| Formula | System | Theory | Remark | Bader charge of the reacting O atom at the transition state [e] | Bader charge of the reacting Si atom at the transition state [e] | Bader charge of the reacting Mo atom at the transition state [e] | Bader charge of the reacting F atom at the transition state [e] |
|---|---|---|---|---|---|---|---|
| amorphous SiO₂ surface with an OH density of 4.1 nm⁻² | reaction O-[C3H9Si]* + MoF6 → O-MoF5* + [C3H9Si]F at a full inhibitor layer of (dimethylamino)trimethylsilane (bound by SiMe3(NMe2) + H* → SiC3H9* + C2H7N; 2.8 per nm²), less one molecule per cell,, 1.45 nm² of surface per supercell | r2SCAN+rVV10 | an unconfirmed saddle; one patch of a glass that a learned potential made; the slab has a lower form | -1.47 | 2.98 | 3.17 | -0.72 |